Calculated properties

Calculations on Li3As [P6_3/mmc, No. 194] with r²SCANh yield a calculated band-gap energy of 1.4 eV. With DFT (r2SCAN), we obtain for WO3 [R-3c, No. 167] a net magnetization of 0.0 μB per atom. In experiments on CuS (P63/mmc), the cohesive energy is 670.2 kJ/mol, or 3.473 eV per atom (298.15 K, atomisation enthalpy at 298 K). In experiments on CuS (hexagonal, P63/mmc), the density is 4.76 g/cm³ (298 K). With DFT-PBE, we obtain for CuS [C2/c, No. 15] a ρ_calc of 4.42 g/cm³, a decomposition energy (negative if stable) of 57 meV per atom, an energy of cohesion of 3.44 eV/atom and a DOS at EF of 0.40 per eV per atom. With DFT-PBEsol, we obtain for Ba2CuO3 [Immm] (remark: the magnetic order is undecided) a net magnetization of 0.0 μB per atom.